amorphous-phase InGaZnO4, Zn atom (neighbours O at 1.92, 1.96, 2.11 and 2.20 Å; nearest metal Ga at 2.78 Å; 2.53 Å from the defect) at interstitial H (charge +1; as a hydroxyl; nearest metals Zn at 2.4 Å, Zn at 2.5 Å, Zn at 2.5 Å, In at 2.7 Å and Ga at 2.9 Å) by r2SCAN (remark: not checked against measurements; a learned potential made the glass; without the cell's charged background, about 0.2 eV higher per unit of positive charge; with the core hole its sign may differ) -> initial-state Zn 1s core-level shift (CLS) from the mean Zn binding energy in the defect-free film 0.31 eV, Zn 1s binding energy shift in the initial-state approximation, relative to the same atom without the defect 0.36 eV